{"compound": "Ta_Al in Al₃Sc(111) (top surface layer, Al/Sc-terminated)", "method": "RPBE on rescaled rev-vdW-DF2 geometries", "remark": "the same calculation in rev-vdW-DF2 missed its lab check on pure metals", "substitutional energy of Ta at the Al site (μ_Ta and μ_Al from the pure solids) [eV]": 1.82, "energy change on moving the impurity to this site from an equivalent site 4.9 Å below the surface [eV]": 0.51}